Calculated properties

HSE06 predicts that Ti_{Si}-F_{i} in 4H-SiC (4H polytype, charge 0, spin 1/2, on the quasi-cubic site of Si, about Cs symmetry, nucleus: C with 4 Si at 1.86 to 1.89 Å, 3.86 Å from the atom with the most spin, mean of 2 alike) (remark: this charge is never the stable one) has an isotropic ¹³C hyperfine coupling a of 13.5 MHz, an axial ¹³C hyperfine coupling b (A∥ = a + 2b) of 0.79 MHz, a net spin on the atom (in its Voronoi cell) of 0.007 electrons, a net s spin on the atom (in its PAW sphere) of 0.002 electrons and a net p spin on the atom (in its PAW sphere) of 0.004 electrons. PBEsol on HSE06 geometries gives N_{C}-N_{C} in diamond (C) (charge +1, spin 1/2, about D3d symmetry, nucleus: C with 4 C at 1.53 to 1.54 Å, 3.74 Å from the atom with the most spin, mean of 6 alike) an isotropic ¹³C hyperfine coupling a of 4.71 MHz, an axial ¹³C hyperfine coupling b (A∥ = a + 2b) of 0.73 MHz and a net spin on the atom (in its Voronoi cell) of 0.005 electrons. r2SCAN on HSE06 geometries predicts that C_{O}-Cl_{O} in baddeleyite (ZrO2) (charge -2, spin 1/2, on the O site with 4 Zr at a mean 2.21 Å and the O site with 3 Zr at a mean 2.09 Å, about C1 symmetry, nucleus: C with 4 Zr at 2.13 to 2.21 Å, part of the defect, 4.83 Å from the atom with the most spin) (remark: in a test radical the isotropic part was over 25% off the all-electron value) has an isotropic ¹³C hyperfine coupling a of -0.21 MHz and an axial ¹³C hyperfine coupling b (A∥ = a + 2b) of -0.08 MHz. DD-PBE0 on HSE06 geometries gives C on N's site next to S on N's site in wurtzite AlN (P63mc) (charge +1, spin 1/2, about Cs symmetry, nucleus: C with 4 Al at 1.94 to 2.03 Å, part of the defect and with the most spin) an isotropic ¹³C hyperfine coupling a of 28.6 MHz, an axial ¹³C hyperfine coupling b (A∥ = a + 2b) of 57.2 MHz and a net spin on the atom (in its Voronoi cell) of 0.638 electrons. PBEsol on HSE06 geometries gives C_{N}-V_{N} in c-BN (charge -1, spin 1/2, about Cs symmetry, nucleus: C with 4 B at 1.56 to 1.59 Å, part of the defect, 3.86 Å from the atom with the most spin) an isotropic ¹³C hyperfine coupling a of -2.88 MHz, an axial ¹³C hyperfine coupling b (A∥ = a + 2b) of 0.76 MHz and a net spin on the atom (in its Voronoi cell) of 0.001 electrons. DD-PBE0 on HSE06 geometries predicts that C_{O}-Mg_{Hf} in ordered Hf0.5Zr0.5O2 (Pc, No. 7) (polar orthorhombic phase, Hf and Zr in alternate (001) planes, charge +1, spin 1/2, on the O site with 2 Hf and 1 Zr at a mean 2.11 Å, about C1 symmetry, nucleus: C with 2 O at 1.38 to 1.41 Å, 1 Mg at 2.23 Å and 1 Hf at 2.26 Å, part of the defect and with the most spin) (remark: this charge is never the stable one) has an isotropic ¹³C hyperfine coupling a of 66.9 MHz, an axial ¹³C hyperfine coupling b (A∥ = a + 2b) of 60.2 MHz and a net spin on the atom (in its Voronoi cell) of 0.560 electrons. DD-PBE0 on HSE06 geometries predicts that C_{O}-Sr_{Hf} in m-HfO2 (charge -1, spin 1/2, on the O site with 3 Hf at a mean 2.08 Å, about C1 symmetry, nucleus: C with 1 O at 1.47 Å and 2 Hf at 2.15 to 2.25 Å, part of the defect and with the most spin) has an isotropic ¹³C hyperfine coupling a of 74.5 MHz, an axial ¹³C hyperfine coupling b (A∥ = a + 2b) of 64.0 MHz and a net spin on the atom (in its Voronoi cell) of 0.716 electrons.